Calculated properties

With r²SCAN, we obtain for interstitial H in Ni7PdSi8 (P-1) a binding energy Eb of one inserted H atom of -1.01 eV, a V(host + one H atom) − V(host) of 3.0 Å3 and a net cell magnetic moment change ΔM for one added H atom of 0.00 Bohr magnetons. With r²SCAN, we obtain for the hydrogen interstitial (Hᵢ) in Al₉Rh₃Tm₂ (Cmcm) (remark: 4f moments left out) a binding energy Eb of one inserted H atom of 0.38 eV, a V(host + one H atom) − V(host) of 0.9 Å3 and a net cell magnetic moment change ΔM for one added H atom of 0.00 Bohr magnetons.